DFT results

r²SCAN gives AlBeNd3Se3S4 (P63mc) (remark: 4f moments left out) a magnetic moment per atom of 0.00 μ_B/atom.